DFT results

At the r2SCAN+U+rVV10 level, monoclinic MnAl2I2Br6 in C2/m shows a CBM effective mass of 30.00 m_e.